Calculated properties

Calculations on a freestanding sheet of InS (-2.4% uniaxial strain along a shortest lattice vector) with PBE+D3(BJ)+SOC yield a VBM depth below vacuum of 6.35 eV.
With LDA, we obtain for a freestanding sheet of MoSeTe (+1.2% biaxial strain in its plane) a VBM depth below vacuum of 5.36 eV.
With r2SCAN, we obtain for a freestanding sheet of Mn2AsPS6 (+6% biaxial strain in its plane) (remark: doubtful) a VBM depth below vacuum of 6.19 eV.
Calculations on a freestanding sheet of MoWO6 with r2SCAN (remark: doubtful) yield a VBM depth below vacuum of 8.51 eV.
Calculations on a freestanding sheet of GeSSe with HSEsol (remark: doubtful: the step to a band edge, which was taken from another method's bands, may not hold here) yield a VBM depth below vacuum of 6.35 eV.
With PBE, we obtain for a freestanding sheet of Cd2SSe (remark: doubtful) a VBM depth below vacuum of 5.09 eV.
Calculations on a freestanding sheet of Ge2SSe (+2% biaxial strain in its plane) with PBE (remark: doubtful: it relaxed to a cell whose proportions differ from the given one's by over 8%) yield a VBM depth below vacuum of 5.28 eV.
With HSE06, we obtain for a freestanding sheet of Ge2S3Se (on the lattice of Sn2S3Se) (remark: doubtful) a VBM depth below vacuum of 6.93 eV.
Calculations on a freestanding sheet of HfSSe with PBEsol yield a VBM depth below vacuum of 5.75 eV.
Calculations on a freestanding sheet of CaH2O2 with LDA yield a VBM depth below vacuum of 5.17 eV.
Calculations on a freestanding sheet of BN (+1.6% biaxial strain in its plane) with PBEsol yield a VBM depth below vacuum of 5.96 eV.
With PBEsol, we obtain for a freestanding sheet of Sb2AsPSe8 a VBM depth below vacuum of 5.21 eV.
Calculations on a sheet of Ga2SeS (+1% biaxial strain in its plane) with LDA (remark: doubtful) yield a VBM depth below vacuum of 6.29 eV.
Calculations on a freestanding sheet of Ti3S5Se (on the lattice of Hf3S5Se) with PBEsol (remark: doubtful) yield a VBM depth below vacuum of 5.95 eV.
With PBEsol, we obtain for a freestanding sheet of In2SeS (remark: doubtful) a VBM depth below vacuum of 5.65 eV.
With PBEsol, we obtain for a freestanding sheet of PtPI (+1% biaxial strain in its plane) (remark: doubtful) a VBM depth below vacuum of 4.36 eV.